| crystal | symmetry | system | functional | result |
|---|---|---|---|---|
| Ag2CO3 | P21/m | Co atom occupying a C lattice site, 1-in-6 replacement | r2SCAN meta-GGA | lattice constant a 3.234 Å; lattice constant b 9.851 Å; lattice constant c 4.887 Å; mean distance from the doped site to its 3 nearest neighbours 1.765 Å; change in volume per atom 3.444 % |
| CsRbBr2F2 | I4mm | - | HSE06 hybrid DFT | lattice constant a 4.221 Å; lattice constant c 20.12 Å |